Simulation summary

formula, space group, case, method, remark, result
NdMg2La intermetallic, "Fm-3m, #225", -, GGA-PBEsol, not the ground state, N(E) within ~0.2 eV of EF 4.979 states/eV per atom; mean Fermi velocity ⟨vF⟩ 0.652 10⁵ m/s; spin polarization near EF 78.74 %; largest local magnetic moment (spin contribution) 3.224 Bohr magnetons
AuVO2, R-3m, at 15 GPa, SG4, -, N(E) within ~0.2 eV of EF 0.625 states/eV per atom; mean Fermi velocity ⟨vF⟩ 3.220 10⁵ m/s
Hf7Mo, P4/mmm, -, GGA-PBEsol, -, N(E) within ~0.2 eV of EF 1.523 states/eV per atom
scandium iron carbide (ScFeC2), "Amm2, #38", "(001) plane strained biaxially by +1.6%, remaining dimensions unchanged", HSE06 hybrid DFT, -, N(E) within ~0.2 eV of EF 0.267 states/eV per atom; spin polarization near EF -45.00 %; largest local magnetic moment (spin contribution) 2.146 Bohr magnetons
Ba3Mg3In2Ga intermetallic, "P-62m, #189", +3% (11-20) biaxial strain, r2SCAN meta-GGA, -, N(E) within ~0.2 eV of EF 0.855 states/eV per atom; mean in-plane normal stress in the tension-positive convention 1.240 GPa
cobalt aluminum fluoride (CoAlF6), "R-3, #148", -, r2SCAN meta-GGA, -, N(E) within ~0.2 eV of EF 0.643 states/eV per atom; spin polarization near EF -100 %; largest local magnetic moment (spin contribution) 3.260 Bohr magnetons
Zr2RuPt3Si4, P-4m2, -, r2SCAN+rVV10, -, N(E) within ~0.2 eV of EF 0.325 states/eV per atom
Zr4GaSnC2, P-6m2, -, SG4, -, N(E) within ~0.2 eV of EF 0.300 states/eV per atom
scandium indium telluride (Sc2InTe), "P6_3/mmc, #194", -, HSE06 hybrid DFT, -, N(E) within ~0.2 eV of EF 0.448 states/eV per atom
iridium silicide (Ir2Si), "I4/mmm, #139", using the Pt2Si cell parameters, HSE06 hybrid DFT, -, N(E) within ~0.2 eV of EF 0.573 states/eV per atom; mean Fermi velocity ⟨vF⟩ 8.604 10⁵ m/s
hafnium nickel sulfide (HfNi4S4), "I-42m, #121", "(110) plane strained biaxially by +1%, remaining dimensions unchanged", r2SCAN meta-GGA, -, N(E) within ~0.2 eV of EF 0.870 states/eV per atom; total energy per atom referenced to zero strain 2.461 meV per atom; mean in-plane normal stress in the tension-positive convention 2.275 GPa
HfVCSi, "R3m, #160", -, r2SCAN meta-GGA, -, N(E) within ~0.2 eV of EF 0.493 states/eV per atom; mean Fermi velocity ⟨vF⟩ 3.655 10⁵ m/s; spin polarization near EF 7.44 %; largest local magnetic moment (spin contribution) 0.824 Bohr magnetons